Computed values

amorphous HfO₂ with 6.7×10¹⁴ OH/cm², reaction C4H12NSi* + H2 → C4H13NSi + H* at a full inhibitor layer of bis(dimethylamino)dimethylsilane (bound by SiMe2(NMe2)2 + H* → SiC4H12N* + C2H7N; 1.7 per nm²), surface cell area 1.19 nm² by ωB97M-V//r2SCAN+rVV10 (remark: r2SCAN+rVV10 missed its lab check on layers' densities and losses; one patch of a glass that a learned potential made) => ΔEr for non-interacting reactants going to non-interacting products 2.01 eV
ZrIr in Cmcm, axes a < c < b by DFT (r2SCAN) => length of lattice vector a 3.412 Å, b-axis length 19.728 Å, c 4.350 Å
Mo-substituted β-Ga₂O₃ (C2/m, Mo on Ga sites, Mo/(Mo+Ga) = 4.17 at.%, 1.6×10²¹ cm⁻³), neutral dopants periodically arranged on sites with 6-fold oxygen coordination, undoped lattice constants from r2SCAN, SOC omitted by TASK on r2SCAN geometries (remark: not checked against measurements) => Mo contribution to the conduction band minimum 0.8 %, CBM spin splitting (minority − majority) 0.046 eV
gaseous Al(PH3), name: (phosphine)aluminium by ωB97X-D3(BJ) => E_ZPE 0.697 eV, lowest harmonic vibrational frequency 211 cm^-1, highest normal-mode frequency (harmonic) 2491 cm^-1
F on O's site in amorphous In-Ga oxide (In:Ga = 2:1), at an O site originally bonded to Ga at 1.85 Å, In at 2.17 Å, In at 2.18 Å, Ga at 2.23 Å, Fermi level at the conduction band minimum, against ½F2 and ½O2 by HSE06 (relaxed in HSE06) (remark: a learned potential made the glass; not checked against measurements; one site in one model) => E^f (q = +1) -0.70 eV, E^f (q = -1) 0.98 eV
gas-phase ion-pair formation e⁻ + InH(OEt) → In(OEt)⁺ + H⁻ + e⁻ by B2GP-PLYP-D3(BJ)//ωB97X-D3(BJ) (remark: not checked against measurements) => thermochemical onset at 0 K 8.51 eV
reaction Rh(EtCp)(chd)* + O* → Rh(chd)* + cyclo[C(CH2CH3)(O)CHCHCHCH]* on Rh(211), chd: 1,3-cyclohexadiene by harmonic transition-state theory on r2SCAN+rVV10//rev-vdW-DF2 (remark: the same calculation in rev-vdW-DF2 missed its lab check on barriers; a much lower path may exist; only an estimate, as no saddle converged; the slab's lower magnetic state isn't used) => log10(kf/s⁻¹) at 200 °C, per site at unit coverages -15.7, log10(kf/s⁻¹) at 300 °C, per site at unit coverages -10.6, log10(kf/s⁻¹) at 400 °C, per site at unit coverages -7.0, log10 of the reverse rate constant in s⁻¹ at 300 °C, per site at unit coverages -15.0
beta-Si3N4 in P63/m, interstitial Fe, charge +2, spin 2, about Ci symmetry, nucleus: Si with 4 N at 1.70 to 1.77 Å, 2.84 Å from the atom with the most spin, mean of 2 alike by hybrid DFT (HSE06) => net unpaired spin inside the atomic Voronoi polyhedron 0.000 electrons, p-orbital spin population in the atom's PAW sphere -0.001 electrons
vacuum-separated HfO₂ (001) slab containing 6 cation layers and constructed from the monoclinic structure (space group P21/c), 2×1 cell, bare, doped with 2 La for Hf and 1 O vacancy per 53 Å² cell, dopants in the middle layers by r2SCAN+rVV10 (remark: not checked against measurements; the doped film is only metastable; the k-mesh can miss a band edge) => higher of the two faces' vacuum levels minus the valence band edge energy 7.43 eV, depth of the valence band maximum below the lower of the two surface vacuum levels 6.81 eV, higher-vacuum-level-side electron affinity 3.78 eV, depth of the conduction band minimum below the lower of the two surface vacuum levels 3.17 eV, theoretical energy band gap (counting any surface states) 3.64 eV
zinc-blende Ge₀.₅Si₀.₅, Rh-on-Si substitution (Rh_Si), Δμi = 0 for all elements, relative to the elemental phases by rev-vdW-DF2 with HSE06 band edges (remark: not checked against measurements) => formation energy (EF = Eg/2) 0.90 eV, energetically most favorable charge state, Fermi level halfway between VBM and CBM 0.00 e
clean Pt(111) surface, one impact of a neutral 6.8 eV Xe atom, θi = 45° from the normal, impact parameters b1 = 1.17 Å and b2 = 1.94 Å (both top-layer Pt), Ts = 0 K, depth = 0 at the topmost host atom, negative above by r2SCAN molecular dynamics (remark: one trajectory, not a mean) => projectile depth position (t = 119.8 fs) -1.87 Å, projectile depth position (t = 143.7 fs) -1.95 Å, projectile depth position (t = 201.3 fs) -2.65 Å, projectile depth position (t = 256.4 fs) -3.43 Å, projectile depth position (t = 284.1 fs) -3.82 Å, projectile depth position (t = 339.7 fs) -4.58 Å
a-InGaZnO₄ (cooling rate 270 K/ps), O atom (bonded to 1 In and 3 Zn; 3.00 Å from the defect) at interstitial H (charge -1; as H on metal; nearest metals Ga at 1.6 Å, Zn at 2.3 Å, Zn at 2.5 Å, In at 3.1 Å and Ga at 3.1 Å) by HSE06 on r2SCAN geometries (remark: such values missed their lab check; a learned potential made the glass; usually not the lowest form at this charge) => ¹⁷O quadrupolar coupling constant C_Q 2.39 MHz
α-quartz SiO2(0001) with 9.7 geminal silanols per nm², recoil ejection of Si(OH)2 from the surface, recoil group: whole Si(OH)₂, direction: outward normal, Si-O bonds to surface: 2, depth of group's Si below highest atom: 1.00 Å, cell: 1.44 nm², temperature: 0 K by PBEsol on r2SCAN geometries (remark: not checked against measurements) => energy cost of removing a neutral Si(OH)₂ group with both fragment and surface held rigid 11.95 eV
the (10-10) surface of wurtzite (P63mc) AlN, bare, lowest termination found by r2SCAN+rVV10 (remark: not checked against measurements) => surface energy 2.64 J/m²
alpha-quartz germanium dioxide in P3₁21, #152, vacancy-vacancy pair (V_O–V_O), ground-state structure at each charge state q by hybrid DFT (HSE06) (remark: the supercell may bias an open shell's anisotropy; not checked against measurements) => lowest principal value of the defect elastic dipole, q = -1, Fermi energy at the valence-band maximum (expansion positive) -3.7 eV, intermediate principal component of the defect elastic dipole in charge state -1, Fermi energy at the valence-band maximum, positive for a defect that expands the host -1.0 eV, maximum eigenvalue of the elastic dipole tensor Pij for q = -1 and EF = E_VBM (positive = expansive) -0.6 eV
amorphous In-Zn-O with In:Zn = 1:5, In atom (bonded to 4 O and 1 H; to 5 O without the defect; 2.10 Å from the defect) at an O vacancy holding one H (charge +1; as H on metal; the missing O was bonded to 3 In; nearest metals In at 2.1 Å, In at 2.2 Å, In at 2.9 Å, In at 3.5 Å and Zn at 3.6 Å) by LAK on r2SCAN geometries (remark: such values missed their lab check, which had only other elements; a learned potential made the glass) => ¹¹⁵In quadrupolar coupling constant C_Q -414 MHz